WPd4Au (Pmmm) was studied in DFT-r2SCAN, where its near-Fermi-level density of states (DOS, window half-width ≈ 0.2 eV) equals 0.526 states/eV per atom. a (11-20)-oriented vanadium monosulfide surface (P-6m2, no. 187) (6.2 Å slab) was studied in DFT (LDA), where its net spin moment equals 0.4 μ_B/atom. Within MACE-MPA-0 (machine-learned potential), CoNiAl5 (Cm) is found to have an atomic volume of 14 Å3/atom. Within DFT-r2SCAN, the (100) surface of Ga3Al2P5 (C2) (8.6 Å film) is found to have a theoretical band-gap energy of 1.4 eV. Within DFT-HSE06, CoPt<sub>2</sub>Ni (Pmm2, no. 25) (remark: doubtful: the cells may be in different spin or electronic states, so their differences needn't come from the stated change) is found to have a near-Fermi-level density of states (DOS, window half-width ≈ 0.2 eV) of 0.393 states/eV per atom, a spin polarization near E<sub>F</sub> of -40.66 % and a maximum site-projected spin moment of 2.393 μB. Within PET-OMat-S+D3(BJ) (machine-learned potential), ZrBrClI<sub>2</sub> (C2, no. 5) is found to have a bulk elastic modulus of 10 GPa. Within DFT-HSE06, kesterite Cu2ZnSnSe4 (I-4) is found to have a theoretical occupied-unoccupied gap of 0.797 eV. La<sub>5</sub>CS<sub>4</sub> (I4/m, no. 87) was studied in vdW-DF2, where its near-Fermi-level density of states (DOS, window half-width ≈ 0.2 eV) equals 0.478 states/eV per atom.